Calculated properties

monoclinic HfO2 (P21/c), Re on Hf's site, net spin 0 μB at charge +3 and 1 μB at charge +2
functional: DFT-HSE06
offset ΔQ of the potential energy curve minima for charge states +3 and +2: 1.99 amu^½ Å
largest atom displacement on changing charge state, +3/+2: 0.13 angstrom